Relaxed structures from a DFT study of atomic F adsorbed on Ru/Si-terminated CsCl-type RuSi(110) precovered with 14.4 F per nm²

They can include metastable forms and reference structures, such as a clean host or a free molecule. Learned potentials proposed many of the starting structures, and made any amorphous part.

A slab (F15Ru32Si32), relaxed in rev-vdW-DF2 with the first 32 atoms held:
79
Lattice="10.1525 0 0 -3.3842 9.5719 0 0 0 22.5" pbc="T T F"
Ru 0.846 1.196 6
Si 3.384 1.196 6
Ru 5.922 1.196 6
Si 8.46 1.196 6
Si 0 3.59 6
Ru 2.538 3.59 6
Si 5.076 3.59 6
Ru 7.614 3.59 6
Ru -0.846 5.982 6
Si 1.692 5.982 6
Ru 4.23 5.982 6
Si 6.768 5.982 6
Si -1.692 8.375 6
Ru 0.846 8.375 6
Si 3.384 8.375 6
Ru 5.922 8.375 6
Si 0 0 8.072
Ru 2.538 0 8.072
Si 5.076 0 8.072
Ru 7.614 0 8.072
Ru -0.846 2.393 8.072
Si 1.692 2.393 8.072
Ru 4.23 2.393 8.072
Si 6.768 2.393 8.072
Si -1.692 4.786 8.072
Ru 0.846 4.786 8.072
Si 3.384 4.786 8.072
Ru 5.922 4.786 8.072
Ru -2.538 7.179 8.072
Si 0 7.179 8.072
Ru 2.538 7.179 8.072
Si 5.076 7.179 8.072
Ru 0.841 1.176 9.99
Ru 2.536 3.615 9.976
Ru 4.213 5.978 9.96
Ru 5.886 8.389 9.991
Si 3.286 1.185 10.137
Ru 5.936 1.254 10.061
Si 5.024 3.561 10.139
Ru -0.853 5.887 10.117
Si 3.381 8.331 10.103
Ru 0.881 8.38 10.069
Si 8.391 1.138 10.162
Si 0.094 3.518 10.209
Si 6.68 6.04 10.177
Si -1.712 8.296 10.185
Si 1.632 5.981 10.28
Ru 7.432 3.755 10.618
Ru -0.723 2.204 12.023
Ru 4.058 2.42 12.018
Ru 2.9 6.966 12.009
Ru -0.886 9.49 11.993
Ru 4.084 9.465 12.031
Ru 7.244 7.211 12.099
Si 4.941 0.076 12.218
Ru 5.005 5.195 12.204
Ru 1.095 4.62 12.323
Si 6.329 2.847 12.535
Si 6.689 9.484 12.546
Si -1.269 4.57 12.611
F 7 1.631 13.472
F -1.994 5.78 13.524
F -0.305 7.611 13.539
Si 1.018 2.59 13.632
Si 3.173 4.588 13.613
Si 5.466 6.979 13.684
F 2.1 1.317 13.761
F 6.172 3.897 13.824
F 4.913 0.135 13.853
F 8.636 3.52 13.918
Si 0.69 6.345 13.929
F 4.427 8.209 14.052
F 3.683 3.097 14.236
F 2.009 7.282 14.207
F 6.722 9.465 14.205
F 3.177 5.276 15.073
F 5.94 6.551 15.14
F 0.707 2.736 15.185
F 0.188 5.949 15.383

A slab (F15Ru32Si32), relaxed in rev-vdW-DF2 with the first 32 atoms held:
79
Lattice="10.1525 0 0 -3.3842 9.5719 0 0 0 22.5" pbc="T T F"
Ru 0.846 1.196 6
Si 3.384 1.196 6
Ru 5.922 1.196 6
Si 8.46 1.196 6
Si 0 3.59 6
Ru 2.538 3.59 6
Si 5.076 3.59 6
Ru 7.614 3.59 6
Ru -0.846 5.982 6
Si 1.692 5.982 6
Ru 4.23 5.982 6
Si 6.768 5.982 6
Si -1.692 8.375 6
Ru 0.846 8.375 6
Si 3.384 8.375 6
Ru 5.922 8.375 6
Si 0 0 8.072
Ru 2.538 0 8.072
Si 5.076 0 8.072
Ru 7.614 0 8.072
Ru -0.846 2.393 8.072
Si 1.692 2.393 8.072
Ru 4.23 2.393 8.072
Si 6.768 2.393 8.072
Si -1.692 4.786 8.072
Ru 0.846 4.786 8.072
Si 3.384 4.786 8.072
Ru 5.922 4.786 8.072
Ru -2.538 7.179 8.072
Si 0 7.179 8.072
Ru 2.538 7.179 8.072
Si 5.076 7.179 8.072
Ru 0.81 1.207 9.941
Ru 4.253 5.97 9.899
Ru 2.536 3.56 9.985
Ru 5.934 8.379 9.991
Ru 5.929 1.247 10.148
Si 0.042 3.606 10.11
Ru -0.837 5.987 10.088
Si 1.731 5.98 10.134
Si -1.716 8.384 10.099
Si 3.423 1.186 10.214
Si 8.489 1.205 10.202
Si 4.972 3.621 10.182
Si 6.809 6.033 10.168
Si 3.449 8.366 10.157
Ru 0.881 8.378 10.541
Ru 7.68 3.581 10.553
Ru 2.048 0.295 11.941
Ru 1.031 4.682 11.976
Ru 5.532 5.103 12.045
Ru 2.997 6.93 11.977
Ru -2.564 7.275 12.042
Ru 4.506 9.516 12.125
Ru -0.007 2.037 12.196
Ru 4 2.571 12.201
Si 6.401 2.828 12.51
Si -1.269 4.391 12.475
Si -0.229 7.618 12.534
Si 2.165 9.124 12.6
Si 5.155 7.335 12.918
F 4.743 0.813 13.382
F 7.082 1.609 13.445
F -1.921 5.606 13.436
F 0.466 6.359 13.398
Si 1.935 2.357 13.596
Si 9.712 0.255 13.702
Si 3.889 4.438 13.705
F -1.145 3.363 13.786
F 6.542 3.831 13.858
F -0.319 8.528 13.894
F 2.795 5.591 14.087
F 2.28 8.339 14.052
F -2.829 8.627 14.2
F 5.173 7.164 14.537
F 1.391 3.556 14.567
F 2.321 1.314 14.766
F 9.204 0.809 15.109
F 4.354 4.065 15.185

A slab (F15Ru32Si32), relaxed in rev-vdW-DF2 with the first 32 atoms held:
79
Lattice="10.1525 0 0 -3.3842 9.5719 0 0 0 22.5" pbc="T T F"
Ru 0.846 1.196 6
Si 3.384 1.196 6
Ru 5.922 1.196 6
Si 8.46 1.196 6
Si 0 3.59 6
Ru 2.538 3.59 6
Si 5.076 3.59 6
Ru 7.614 3.59 6
Ru -0.846 5.982 6
Si 1.692 5.982 6
Ru 4.23 5.982 6
Si 6.768 5.982 6
Si -1.692 8.375 6
Ru 0.846 8.375 6
Si 3.384 8.375 6
Ru 5.922 8.375 6
Si 0 0 8.072
Ru 2.538 0 8.072
Si 5.076 0 8.072
Ru 7.614 0 8.072
Ru -0.846 2.393 8.072
Si 1.692 2.393 8.072
Ru 4.23 2.393 8.072
Si 6.768 2.393 8.072
Si -1.692 4.786 8.072
Ru 0.846 4.786 8.072
Si 3.384 4.786 8.072
Ru 5.922 4.786 8.072
Ru -2.538 7.179 8.072
Si 0 7.179 8.072
Ru 2.538 7.179 8.072
Si 5.076 7.179 8.072
Ru -0.869 5.982 9.945
Ru 5.914 1.189 10.002
Si 5.112 3.568 10.034
Ru 7.625 3.619 10.026
Ru 4.248 6.003 10.038
Ru 0.88 8.398 9.988
Ru 0.849 1.21 10.08
Ru 2.54 3.661 10.12
Ru 5.959 8.417 10.104
Si 3.358 1.232 10.248
Si 8.423 1.299 10.184
Si 0.049 3.618 10.191
Si 1.654 6.056 10.15
Si -1.607 8.329 10.187
Si 3.445 8.362 10.197
Si 6.715 5.998 10.269
Ru 7.518 0.174 12.015
Ru 0.548 5.124 12.038
Ru 2.591 7.168 12.032
Ru 9.28 2.423 12.118
Ru 4.322 2.458 12.095
Ru 5.847 4.613 12.104
Ru -2.324 7 12.085
Ru -0.648 9.41 12.119
Si -3.178 9.403 12.167
Si 3.274 4.757 12.265
Si 5.113 0.095 12.562
Si 8.36 4.602 12.697
Si 0.022 7.285 13.204
F 1.188 2.571 13.69
F 4.336 7.242 13.706
F 10.112 0.03 13.769
F 2.648 4.779 13.809
Si 2.736 2.051 13.857
Si 5.539 6.122 13.895
F 1.518 7.261 14.014
Si 7.958 2.093 14.089
F 6.439 2.728 14.076
F 5.14 0.26 14.19
F 2.429 0.491 14.3
F 7.619 0.486 14.282
F 8.253 4.737 14.335
F 6.772 7.103 14.29
F -0.799 7.288 14.595
F 3.264 2.636 15.236
F 5.173 5.399 15.261
F 8.606 2.403 15.502

A slab (F15Ru32Si32), relaxed in rev-vdW-DF2 with the first 32 atoms held:
79
Lattice="10.1525 0 0 -3.3842 9.5719 0 0 0 22.5" pbc="T T F"
Ru 0.846 1.196 6
Si 3.384 1.196 6
Ru 5.922 1.196 6
Si 8.46 1.196 6
Si 0 3.59 6
Ru 2.538 3.59 6
Si 5.076 3.59 6
Ru 7.614 3.59 6
Ru -0.846 5.982 6
Si 1.692 5.982 6
Ru 4.23 5.982 6
Si 6.768 5.982 6
Si -1.692 8.375 6
Ru 0.846 8.375 6
Si 3.384 8.375 6
Ru 5.922 8.375 6
Si 0 0 8.072
Ru 2.538 0 8.072
Si 5.076 0 8.072
Ru 7.614 0 8.072
Ru -0.846 2.393 8.072
Si 1.692 2.393 8.072
Ru 4.23 2.393 8.072
Si 6.768 2.393 8.072
Si -1.692 4.786 8.072
Ru 0.846 4.786 8.072
Si 3.384 4.786 8.072
Ru 5.922 4.786 8.072
Ru -2.538 7.179 8.072
Si 0 7.179 8.072
Ru 2.538 7.179 8.072
Si 5.076 7.179 8.072
Ru 0.858 1.207 10.022
Ru 5.931 1.207 10
Ru -0.881 5.979 10.041
Ru 4.256 6.008 10.012
Ru 2.598 3.64 10.088
Ru 7.648 3.611 10.063
Si 6.709 5.999 10.082
Si 1.623 6.068 10.097
Ru 0.866 8.399 10.051
Ru 5.93 8.475 10.055
Si 3.353 1.262 10.175
Si 8.431 1.273 10.229
Si 5.167 3.542 10.219
Si 0.094 3.572 10.173
Si -1.654 8.3 10.182
Si 3.457 8.394 10.219
Ru 0.868 4.935 11.953
Ru 5.946 4.868 12.041
Ru 7.465 7.118 12.032
Ru 2.516 0.011 12.123
Ru 7.508 0.144 12.082
Ru 4.343 2.251 12.057
Ru -0.788 2.408 12.121
Ru 2.738 7.12 12.061
Si -1.573 4.735 12.237
Si 3.459 4.742 12.175
Si -3.34 9.548 12.321
Si 1.581 9.374 12.503
F 2.416 4.324 13.462
F 0.499 6.676 13.527
Si -0.825 7.707 13.483
F 5.787 6.689 13.713
F 6.439 3.388 13.797
F 0.949 2.337 13.939
Si 7.85 2.485 13.929
F -1.642 5.117 13.875
F 6.428 9.377 13.925
Si 4.154 7.019 14.019
Si 2.225 1.293 14.073
F 1.605 9.125 14.14
F 7.093 1.053 14.19
F 3.56 2.255 14.28
F 3.856 5.804 15.022
F -1.24 7.637 15.016
F 4.245 8.258 15.01
F 8.401 2.829 15.376
F 2.031 0.743 15.549

A slab (F15Ru32Si32), relaxed in rev-vdW-DF2 with the first 32 atoms held:
79
Lattice="10.1525 0 0 -3.3842 9.5719 0 0 0 22.5" pbc="T T F"
Ru 0.846 1.196 6
Si 3.384 1.196 6
Ru 5.922 1.196 6
Si 8.46 1.196 6
Si 0 3.59 6
Ru 2.538 3.59 6
Si 5.076 3.59 6
Ru 7.614 3.59 6
Ru -0.846 5.982 6
Si 1.692 5.982 6
Ru 4.23 5.982 6
Si 6.768 5.982 6
Si -1.692 8.375 6
Ru 0.846 8.375 6
Si 3.384 8.375 6
Ru 5.922 8.375 6
Si 0 0 8.072
Ru 2.538 0 8.072
Si 5.076 0 8.072
Ru 7.614 0 8.072
Ru -0.846 2.393 8.072
Si 1.692 2.393 8.072
Ru 4.23 2.393 8.072
Si 6.768 2.393 8.072
Si -1.692 4.786 8.072
Ru 0.846 4.786 8.072
Si 3.384 4.786 8.072
Ru 5.922 4.786 8.072
Ru -2.538 7.179 8.072
Si 0 7.179 8.072
Ru 2.538 7.179 8.072
Si 5.076 7.179 8.072
Ru 2.51 3.55 10.003
Ru 7.636 3.565 10.002
Ru 0.796 8.318 10.03
Ru 5.937 8.344 9.974
Ru 0.751 1.174 10.114
Si 8.406 1.278 10.14
Si 5.153 3.571 10.086
Ru -0.89 5.941 10.127
Ru 4.18 5.941 10.067
Ru 5.892 1.119 10.157
Si 3.345 1.225 10.211
Si 0.034 3.546 10.22
Si 1.642 5.961 10.162
Si 6.691 6.033 10.17
Si 3.384 8.305 10.202
Si -1.695 8.376 10.198
Ru 6.048 4.667 11.952
Ru 2.481 7.164 12.042
Ru 4.533 9.382 12.031
Ru 2.656 0.051 12.104
Ru 4.09 2.569 12.063
Ru 0.852 4.724 12.064
Ru 7.556 7.183 12.083
Ru 8.984 2.533 12.206
Si 3.475 4.87 12.202
Si -0.059 7.214 12.196
Si 0.224 0.014 12.254
Si -1.686 4.787 12.319
Si 5.892 0.662 12.645
F 1.387 9.284 13.424
F 0.232 1.24 13.452
F 5.632 1.957 13.658
F 3.501 5.637 13.696
F -1.738 5.633 13.786
F 0.362 7.014 13.788
F 5.79 6.95 13.858
Si 2.851 2.597 14.057
F 1.466 3.47 14.071
Si 5.004 8.385 14.172
F 2.489 1.073 14.498
Si 8.118 2.881 14.5
F 6.856 3.845 14.767
F 3.739 7.975 15.059
F 7.703 1.499 15.196
F 6.057 9.014 15.197
F 3.648 3.153 15.314
F -0.856 3.443 15.409

A slab (F15Ru32Si32), relaxed in rev-vdW-DF2 with the first 32 atoms held:
79
Lattice="10.1525 0 0 -3.3842 9.5719 0 0 0 22.5" pbc="T T F"
Ru 0.846 1.196 6
Si 3.384 1.196 6
Ru 5.922 1.196 6
Si 8.46 1.196 6
Si 0 3.59 6
Ru 2.538 3.59 6
Si 5.076 3.59 6
Ru 7.614 3.59 6
Ru -0.846 5.982 6
Si 1.692 5.982 6
Ru 4.23 5.982 6
Si 6.768 5.982 6
Si -1.692 8.375 6
Ru 0.846 8.375 6
Si 3.384 8.375 6
Ru 5.922 8.375 6
Si 0 0 8.072
Ru 2.538 0 8.072
Si 5.076 0 8.072
Ru 7.614 0 8.072
Ru -0.846 2.393 8.072
Si 1.692 2.393 8.072
Ru 4.23 2.393 8.072
Si 6.768 2.393 8.072
Si -1.692 4.786 8.072
Ru 0.846 4.786 8.072
Si 3.384 4.786 8.072
Ru 5.922 4.786 8.072
Ru -2.538 7.179 8.072
Si 0 7.179 8.072
Ru 2.538 7.179 8.072
Si 5.076 7.179 8.072
Ru -0.859 6 9.938
Ru 0.866 1.183 10.018
Ru 5.924 1.205 10.033
Ru 4.248 6.002 10.025
Si 6.743 6.016 10.05
Ru 0.866 8.409 10.022
Si 0.05 3.515 10.146
Ru 7.634 3.61 10.063
Si 1.65 6.022 10.092
Si -1.624 8.346 10.147
Ru 5.991 8.429 10.074
Si 3.388 1.235 10.202
Ru 2.587 3.646 10.235
Si 3.417 8.346 10.158
Si 8.388 1.248 10.275
Si 5.168 3.576 10.318
Ru 0.442 4.969 11.911
Ru -2.297 6.99 11.999
Ru 4.293 2.248 12.135
Ru -0.782 2.375 12.145
Ru 6.076 5.125 12.07
Ru 2.531 7.193 12.068
Ru -0.84 9.549 12.142
Ru 4.185 9.489 12.112
Si -3.323 9.437 12.259
Si 2.81 4.873 12.418
Si 1.655 9.537 12.535
Si 8.334 4.513 12.635
F 4.256 4.406 13.21
Si 7.539 1.824 13.516
F 6.097 2.636 13.631
Si -0.657 7.715 13.583
F 1.889 4.45 13.742
F 5.468 6.581 13.828
F 0.826 7.027 13.848
F 6.598 9.064 13.855
F 0.719 2.163 14
Si 3.925 7.17 14.002
Si 2.068 1.204 14.105
F 5.096 0.073 14.191
F 7.962 4.609 14.236
F 3.272 2.305 14.302
F 4.218 8.621 14.643
F -1.269 7.515 15.041
F 7.904 1.711 15.06
F 3.387 6.329 15.245
F 1.929 0.623 15.574

A slab (F15Ru32Si32), relaxed in rev-vdW-DF2 with the first 32 atoms held:
79
Lattice="10.1525 0 0 -3.3842 9.5719 0 0 0 22.5" pbc="T T F"
Ru 0.846 1.196 6
Si 3.384 1.196 6
Ru 5.922 1.196 6
Si 8.46 1.196 6
Si 0 3.59 6
Ru 2.538 3.59 6
Si 5.076 3.59 6
Ru 7.614 3.59 6
Ru -0.846 5.982 6
Si 1.692 5.982 6
Ru 4.23 5.982 6
Si 6.768 5.982 6
Si -1.692 8.375 6
Ru 0.846 8.375 6
Si 3.384 8.375 6
Ru 5.922 8.375 6
Si 0 0 8.072
Ru 2.538 0 8.072
Si 5.076 0 8.072
Ru 7.614 0 8.072
Ru -0.846 2.393 8.072
Si 1.692 2.393 8.072
Ru 4.23 2.393 8.072
Si 6.768 2.393 8.072
Si -1.692 4.786 8.072
Ru 0.846 4.786 8.072
Si 3.384 4.786 8.072
Ru 5.922 4.786 8.072
Ru -2.538 7.179 8.072
Si 0 7.179 8.072
Ru 2.538 7.179 8.072
Si 5.076 7.179 8.072
Ru -0.899 5.962 10.023
Ru 0.859 8.39 9.981
Ru 5.902 8.371 9.985
Ru 0.829 1.141 10.058
Ru 5.961 1.156 10.109
Si 8.397 1.266 10.13
Ru 2.532 3.566 10.072
Ru 7.629 3.624 10.093
Ru 4.142 5.944 10.082
Si 6.705 6.083 10.135
Si 3.304 1.175 10.155
Si 0.099 3.589 10.218
Si 5.22 3.612 10.168
Si 1.623 6.039 10.156
Si 3.423 8.347 10.229
Si -1.609 8.36 10.194
Ru 4.232 2.292 11.992
Ru 5.965 4.97 12.013
Ru 7.533 7.293 12.014
Ru 9.261 2.313 12.055
Si 3.565 4.551 12.105
Ru 0.734 5.002 12.079
Ru 2.407 7.238 12.067
Ru 4.515 9.348 12.112
Ru -0.607 9.457 12.107
Si -1.55 4.563 12.202
Si 0.234 0.018 12.256
Si 1.952 9.556 12.379
Si -0.135 7.162 12.98
F 3.006 5.249 13.518
F 0.283 1.038 13.607
F 7.646 4.868 13.567
F 5.38 6.29 13.719
F 6.329 2.729 13.862
F 5.354 0.27 13.991
Si 7.893 2.307 14.013
Si 4.918 7.881 13.988
Si 3.092 2.173 14.084
F -1.387 7.039 14.079
F 1.048 7.26 14.149
F 1.729 3.019 14.251
F 2.652 0.614 14.388
F 7.78 0.791 14.597
F 6.139 8.301 14.937
F 3.689 7.65 14.976
F 8.473 3.073 15.283
F 3.957 2.581 15.354

A slab (F15Ru32Si32), relaxed in rev-vdW-DF2 with the first 32 atoms held:
79
Lattice="10.1525 0 0 -3.3842 9.5719 0 0 0 22.5" pbc="T T F"
Ru 0.846 1.196 6
Si 3.384 1.196 6
Ru 5.922 1.196 6
Si 8.46 1.196 6
Si 0 3.59 6
Ru 2.538 3.59 6
Si 5.076 3.59 6
Ru 7.614 3.59 6
Ru -0.846 5.982 6
Si 1.692 5.982 6
Ru 4.23 5.982 6
Si 6.768 5.982 6
Si -1.692 8.375 6
Ru 0.846 8.375 6
Si 3.384 8.375 6
Ru 5.922 8.375 6
Si 0 0 8.072
Ru 2.538 0 8.072
Si 5.076 0 8.072
Ru 7.614 0 8.072
Ru -0.846 2.393 8.072
Si 1.692 2.393 8.072
Ru 4.23 2.393 8.072
Si 6.768 2.393 8.072
Si -1.692 4.786 8.072
Ru 0.846 4.786 8.072
Si 3.384 4.786 8.072
Ru 5.922 4.786 8.072
Ru -2.538 7.179 8.072
Si 0 7.179 8.072
Ru 2.538 7.179 8.072
Si 5.076 7.179 8.072
Ru 0.885 1.187 9.916
Ru 2.55 3.536 9.995
Si 1.682 5.907 10.031
Ru 4.22 5.987 10.024
Ru 0.822 8.35 10.041
Ru 5.916 8.413 9.999
Ru 5.944 1.238 10.059
Ru -0.94 5.92 10.095
Si 3.394 1.128 10.192
Si 8.439 1.139 10.152
Si 0.026 3.562 10.177
Si 5.086 3.603 10.172
Si 6.693 6.051 10.193
Si 3.312 8.315 10.228
Si -1.691 8.353 10.2
Ru 7.745 3.507 10.59
Ru 1.05 4.651 11.939
Ru 2.363 6.888 11.945
Ru -0.311 1.835 12.029
Ru 4.096 2.526 12.129
Ru 5.752 4.866 12.147
Ru 4.262 9.518 12.055
Ru 2.266 0.147 12.162
Ru 7.426 7.318 12.219
Si 7.351 2.209 12.551
Si 8.184 5.114 12.591
Si 1.856 2.48 12.9
F 2.165 9.255 13.318
Si -3.327 9.412 13.444
Si 4.131 0.548 13.476
F -0.554 4.828 13.453
F 0.64 7.101 13.503
F 4.033 7.397 13.54
F 6.094 2.201 13.636
Si 5.573 6.732 13.579
Si -0.874 7.793 13.59
Si 4.012 4.295 13.68
F 8.468 2.417 13.801
F 2.665 5.228 13.917
F 7.309 4.579 13.951
F 5.242 9.398 14.085
F 1.654 2.714 14.497
F 0.683 0.111 14.905
F 4.118 0.734 15.057
F 4.438 3.998 15.185
F 5.747 6.651 15.163
F -1.016 7.669 15.173

A slab (F15Ru32Si32), relaxed in rev-vdW-DF2 with the first 32 atoms held:
79
Lattice="10.1525 0 0 -3.3842 9.5719 0 0 0 22.5" pbc="T T F"
Ru 0.846 1.196 6
Si 3.384 1.196 6
Ru 5.922 1.196 6
Si 8.46 1.196 6
Si 0 3.59 6
Ru 2.538 3.59 6
Si 5.076 3.59 6
Ru 7.614 3.59 6
Ru -0.846 5.982 6
Si 1.692 5.982 6
Ru 4.23 5.982 6
Si 6.768 5.982 6
Si -1.692 8.375 6
Ru 0.846 8.375 6
Si 3.384 8.375 6
Ru 5.922 8.375 6
Si 0 0 8.072
Ru 2.538 0 8.072
Si 5.076 0 8.072
Ru 7.614 0 8.072
Ru -0.846 2.393 8.072
Si 1.692 2.393 8.072
Ru 4.23 2.393 8.072
Si 6.768 2.393 8.072
Si -1.692 4.786 8.072
Ru 0.846 4.786 8.072
Si 3.384 4.786 8.072
Ru 5.922 4.786 8.072
Ru -2.538 7.179 8.072
Si 0 7.179 8.072
Ru 2.538 7.179 8.072
Si 5.076 7.179 8.072
Ru 4.266 5.961 9.929
Ru 0.816 1.216 9.988
Ru 2.547 3.607 9.986
Ru -0.826 5.996 10.049
Ru 5.948 8.387 10.009
Ru 5.891 1.145 10.08
Si 5.112 3.532 10.121
Si 0.024 3.57 10.056
Ru 7.567 3.626 10.084
Si -1.69 8.321 10.147
Si 3.462 8.344 10.145
Si 3.311 1.266 10.178
Si 1.702 5.962 10.218
Si 6.736 6.04 10.176
Si 8.423 1.221 10.278
Ru 0.936 8.311 10.543
Ru 2.271 0.176 12.008
Ru 0.815 4.618 12.027
Ru 3.029 6.841 12.008
Ru -2.536 7.182 12.041
Ru -0.885 2.505 12.102
Ru 4.122 2.517 12.088
Ru 5.614 5.004 12.078
Ru 4.337 9.392 12.052
Si 8.255 4.737 12.357
Si 4.68 0.217 12.457
Si 10.072 0.159 12.489
Si 0.686 6.879 12.684
Si 3.291 4.615 12.888
F 6.042 0.115 13.392
F -0.772 7.208 13.425
Si 2.292 2.017 13.547
F 0.912 2.977 13.731
F 0.409 9.341 13.832
F 8.255 4.965 13.983
F -0.017 0.141 14.134
F 6.48 2.798 14.092
Si 5.57 6.333 14.072
F 1.552 7.106 14.071
Si 7.991 2.185 14.2
F 4.438 7.499 14.213
F 6.913 7.229 14.312
F 2.998 4.673 14.49
F 7.757 0.769 14.91
F 2.559 1.752 15.09
F 8.791 2.94 15.354
F 5.487 5.467 15.399

A slab (F14Ru32Si32), relaxed in rev-vdW-DF2 with the first 32 atoms held:
78
Lattice="10.1525 0 0 -3.3842 9.5719 0 0 0 22.5" pbc="T T F"
Ru 0.846 1.196 6
Si 3.384 1.196 6
Ru 5.922 1.196 6
Si 8.46 1.196 6
Si 0 3.59 6
Ru 2.538 3.59 6
Si 5.076 3.59 6
Ru 7.614 3.59 6
Ru -0.846 5.982 6
Si 1.692 5.982 6
Ru 4.23 5.982 6
Si 6.768 5.982 6
Si -1.692 8.375 6
Ru 0.846 8.375 6
Si 3.384 8.375 6
Ru 5.922 8.375 6
Si 0 0 8.072
Ru 2.538 0 8.072
Si 5.076 0 8.072
Ru 7.614 0 8.072
Ru -0.846 2.393 8.072
Si 1.692 2.393 8.072
Ru 4.23 2.393 8.072
Si 6.768 2.393 8.072
Si -1.692 4.786 8.072
Ru 0.846 4.786 8.072
Si 3.384 4.786 8.072
Ru 5.922 4.786 8.072
Ru -2.538 7.179 8.072
Si 0 7.179 8.072
Ru 2.538 7.179 8.072
Si 5.076 7.179 8.072
Ru 0.853 1.181 10.013
Ru 5.945 1.208 10.021
Ru -0.863 5.983 10.006
Ru 4.238 6.008 10.006
Ru 0.867 8.409 10.036
Si 0.038 3.568 10.136
Ru 2.573 3.633 10.083
Ru 7.649 3.619 10.077
Si 1.592 6.021 10.089
Si 6.697 6.015 10.107
Ru 5.955 8.46 10.06
Si 3.37 1.263 10.18
Si 5.156 3.557 10.21
Si -1.639 8.305 10.179
Si 3.437 8.395 10.161
Si 8.412 1.269 10.31
Ru 0.764 4.855 11.966
Ru 5.888 4.914 12.029
Ru 7.618 7.087 12.031
Ru 2.631 7.159 12.007
Ru 2.561 0.024 12.116
Ru 4.322 2.313 12.058
Ru -0.673 2.455 12.144
Ru 7.542 0.001 12.163
Si 3.368 4.773 12.181
Si -3.333 9.533 12.334
Si -1.688 4.78 12.448
Si 1.666 9.501 12.594
Si 7.551 1.967 13.445
F 0.692 6.723 13.457
Si -0.723 7.674 13.451
F 6.204 2.957 13.559
F 2.508 4.418 13.59
F 5.484 6.479 13.872
F 0.942 2.334 13.989
Si 3.962 7.147 13.958
F 6.679 9.236 13.958
Si 2.221 1.279 14.089
F 8.319 4.672 14.098
F 1.661 9.37 14.246
F 3.521 2.272 14.303
F 4.321 8.657 14.443
F 7.874 1.828 14.998
F -1.033 7.552 15.007
F 3.36 6.478 15.269
F 2.045 0.694 15.553
